compound  system  theory  remark  0/-1 trap level above the germanium valence band edge [eV]
Ge dangling bond with three Ge back-bonds in the near-interface region of Ge(001) covered by GeO₂  located in Ge, interface 1 at a distance of 0.8 Å  r²SCAN  one site in one model; one charge is only metastable; the same calculation in HSE06 failed its lab check on Si and SiC  -0.14